Calculated properties

Crystal, Theory, Remark, Thermochemical threshold energy at 0 K [eV]
the gas-phase dissociative ionization e⁻ + PbI2 → PbI + I⁺ + 2 e⁻, ωB97M-V//ωB97X-D3(BJ), not checked against measurements, 12.49
the gas-phase dissociative ionization e⁻ + B(NHMe)3 → B(NHMe)2 + NHMe⁺ (rearranged) + 2 e⁻, B2GP-PLYP-D3(BJ)//ωB97X-D3(BJ), not checked against measurements, 10.96